Computed values

DFT (r2SCAN) predicts that Cu7 Ni3 (R$\bar{3}$m) (remark: the magnetic order is undecided) has a net spin moment of 0.00 μ_B/atom.

DFT (r2SCAN) predicts that perovskite SrUO$_3$ has a net spin moment of 0.40 μ_B/atom.

DFT (r2SCAN) predicts that HfZr5N6 (C2/m) has a net spin moment of 0.00 μ_B/atom.

DFT (PBEsol) gives Cu5Zn8 (I-43m) a net spin moment of 0.00 μ_B/atom.